First-principles data

Crystal	System	Theory	Remark	Result
amorphous Ga-Zn mixed oxide with a molar Ga-to-Zn ratio of 1:5	Zn atom (bonded to 4 O at 1.94 to 1.97 Å), quenched structure 7, no defects	LAK on r²SCAN geometries	such values missed their lab check; a learned potential made the glass	⁶⁷Zn quadrupolar coupling constant C_Q -9.6 MHz
amorphous mixed oxide of indium, gallium and zinc in the atomic proportions 1:2:1	Zn atom (neighbours O at 1.82, 1.88 and 1.94 Å; nearest metal Ga at 2.72 Å; 3.38 Å from the defect) at an O vacancy (charge +2; the missing O was bonded to 1 In, 1 Ga and 2 Zn; nearest metals Ga at 2.5 Å, In at 2.6 Å, Zn at 2.6 Å, Zn at 3.4 Å and Ga at 3.5 Å)	HSE06 on r²SCAN geometries	such values missed their lab check; a learned potential made the glass	⁶⁷Zn quadrupolar coupling constant C_Q 52.0 MHz; η (EFG) 0.73
amorphous In-Zn mixed oxide with a molar In-to-Zn ratio of 1:2	Zn atom (bonded to 5 O; 3.51 Å from the defect) at an O vacancy holding one H (charge -1; as H on metal; the missing O was bonded to 2 In and 2 Zn; nearest metals Zn at 1.9 Å, In at 1.9 Å, Zn at 2.4 Å, In at 2.6 Å and Zn at 3.0 Å)	r²SCAN	such values missed their lab check; a learned potential made the glass; it may ionize in a larger cell; metals trap two of the electrons, and in HSE06 such forms are almost never as stable as charge +1	⁶⁷Zn quadrupolar coupling constant C_Q -15.6 MHz; η (EFG) 0.64
amorphous In-Zn oxide (In:Zn = 1:5)	Zn atom (bonded to 4 O at 1.96 to 2.04 Å) (the lower in coupling of 2 such), defect-free, quenched sample 3	LAK on r²SCAN geometries	such values missed their lab check; a learned potential made the glass	⁶⁷Zn quadrupolar coupling constant C_Q -17.5 MHz
amorphous Ga-Zn mixed oxide with a molar Ga-to-Zn ratio of 1:2	Zn atom (bonded to 4 O; 3.82 Å from the defect) at an O vacancy holding one H (charge -1; as H on metal; the missing O was bonded to 1 Ga and 3 Zn; nearest metals Zn at 1.8 Å, Zn at 1.9 Å, Ga at 2.3 Å, Zn at 2.4 Å and Zn at 3.3 Å)	r²SCAN	such values missed their lab check; a learned potential made the glass; metals trap two of the electrons, and in HSE06 such forms are almost never as stable as charge +1; includes a lasting rearrangement of the glass	⁶⁷Zn quadrupolar coupling constant C_Q 25.1 MHz; η (EFG) 0.05
amorphous mixed oxide of indium, gallium and zinc in the atomic proportions 1:1:2	Zn atom (neighbours O at 1.99, 2.00 and 2.01 Å; H at 1.60 Å; nearest metal Zn at 2.66 Å; 1.6 Å from the defect) at interstitial H (charge -1; as H on metal; nearest metals Zn at 1.6 Å, Zn at 1.9 Å, Ga at 2.5 Å, Zn at 2.6 Å and Ga at 3.0 Å)	LAK on r²SCAN geometries	such values missed their lab check; a learned potential made the glass; usually not the lowest form at this charge	⁶⁷Zn quadrupolar coupling constant C_Q -16.5 MHz; η (EFG) 0.70
amorphous In-Zn mixed oxide with a molar In-to-Zn ratio of 1:3	Zn atom (bonded to 4 O; 2.59 Å from the defect) at interstitial H (charge -1; as a hydroxyl; nearest metals In at 2.5 Å, Zn at 2.5 Å, Zn at 2.6 Å, Zn at 2.6 Å and Zn at 2.7 Å)	r²SCAN	such values missed their lab check; a learned potential made the glass; it may ionize in a larger cell; metals trap two of the electrons, and in HSE06 such forms are almost never as stable as charge +1; includes a lasting rearrangement of the glass	⁶⁷Zn quadrupolar coupling constant C_Q 18.7 MHz; η (EFG) 0.29
amorphous mixed oxide of indium, gallium and zinc in the atomic proportions 5:1:6	Zn atom (bonded to 5 O; 3.32 Å from the defect) at interstitial H (charge -1; as H on metal; nearest metals Zn at 1.7 Å, In at 1.9 Å, Zn at 2.2 Å, Zn at 3.3 Å and Zn at 3.3 Å)	r²SCAN	such values missed their lab check; a learned potential made the glass; usually not the lowest form at this charge	⁶⁷Zn quadrupolar coupling constant C_Q -25.0 MHz; η (EFG) 0.55
amorphous In-Ga-Zn oxide (In:Ga:Zn = 2:1:3)	Zn atom (bonded to 4 O; 2.68 Å from the defect) at interstitial H (charge -1; as H on metal; nearest metals Zn at 1.7 Å, Zn at 1.7 Å, Zn at 2.5 Å, Zn at 2.7 Å and In at 3.0 Å)	r²SCAN	such values missed their lab check; a learned potential made the glass; usually not the lowest form at this charge; includes a lasting rearrangement of the glass	⁶⁷Zn quadrupolar coupling constant C_Q 15.7 MHz; η (EFG) 0.58
amorphous mixed oxide of indium, gallium and zinc in the atomic proportions 3:1:1	Zn atom (bonded to 5 O; 2.70 Å from the defect) at an O vacancy holding one H (charge +1; as H on metal; the missing O was bonded to 2 In, 1 Ga and 1 Zn; nearest metals Ga at 1.7 Å, In at 2.2 Å, In at 2.3 Å, Zn at 2.7 Å and Ga at 3.2 Å)	HSE06 on r²SCAN geometries	such values missed their lab check; a learned potential made the glass; includes a lasting rearrangement of the glass	⁶⁷Zn quadrupolar coupling constant C_Q -26.7 MHz
amorphous In-Ga-Zn oxide (In:Ga:Zn = 1:3:6)	Zn atom (bonded to 4 O; 3.49 Å from the defect) at an O vacancy holding two H (charge +2; as one H on metal and a hydroxyl; the missing O was bonded to 1 Ga and 3 Zn; nearest metals Ga at 1.6 Å, Zn at 2.1 Å, Zn at 2.1 Å, Zn at 2.6 Å and In at 3.4 Å)	HSE06 on r²SCAN geometries	such values missed their lab check; a learned potential made the glass	⁶⁷Zn quadrupolar coupling constant C_Q 14.1 MHz
amorphous Ga-Zn oxide (Ga:Zn = 1:1)	Zn atom (bonded to 5 O at 2.02 to 2.22 Å), defect-free, quenched sample 5	r²SCAN with semicore states	such values missed their lab check; a learned potential made the glass	⁶⁷Zn quadrupolar coupling constant C_Q 11.4 MHz
amorphous mixed oxide of indium, gallium and zinc in the atomic proportions 3:2:1	Zn atom (bonded to 4 O; 3.23 Å from the defect) at an O vacancy (charge 0; the missing O was bonded to 1 In, 1 Ga and 1 Zn; nearest metals Zn at 2.1 Å, In at 2.3 Å, Ga at 2.5 Å, Ga at 2.6 Å and Zn at 3.2 Å)	HSE06 on r²SCAN geometries	such values missed their lab check; a learned potential made the glass	⁶⁷Zn quadrupolar coupling constant C_Q 16.9 MHz
amorphous mixed oxide of indium, gallium and zinc in the atomic proportions 1:1:4	Zn atom (bonded to 4 O; 3.37 Å from the defect) at an O vacancy (charge +2; the missing O was bonded to 2 In and 2 Zn; nearest metals Zn at 2.2 Å, Zn at 2.2 Å, Ga at 2.7 Å, In at 2.8 Å and In at 2.9 Å)	HSE06 on r²SCAN geometries	such values missed their lab check; a learned potential made the glass	⁶⁷Zn quadrupolar coupling constant C_Q 37.3 MHz
InGaZnO₄ with an amorphous structure	Zn atom (bonded to 4 O; 2.84 Å from the defect) at an O vacancy holding one H (charge -1; as H on metal; the missing O was bonded to 1 In, 1 Ga and 1 Zn; nearest metals Zn at 1.7 Å, In at 1.9 Å, Ga at 2.3 Å, Ga at 2.6 Å and Ga at 3.1 Å)	HSE06 on r²SCAN geometries	such values missed their lab check; a learned potential made the glass; it may ionize in a larger cell; metals trap two of the electrons, and in HSE06 such forms are almost never as stable as charge +1	⁶⁷Zn quadrupolar coupling constant C_Q 10.0 MHz
amorphous Ga-Zn mixed oxide with a molar Ga-to-Zn ratio of 2:1	Zn atom (bonded to 5 O; 2.70 Å from the defect) at interstitial H (charge -1; as a hydroxyl; nearest metals Ga at 2.3 Å, Zn at 2.4 Å, Ga at 2.5 Å, Ga at 2.5 Å and Zn at 2.7 Å)	HSE06 on r²SCAN geometries	such values missed their lab check; a learned potential made the glass; metals trap two of the electrons; includes a lasting rearrangement of the glass	⁶⁷Zn quadrupolar coupling constant C_Q 33.9 MHz